First-principles data

- rhombohedral LuZnAsO [#166]: PBEsol (remark: without LO-TO splitting) highest zone-center phonon 477 cm⁻¹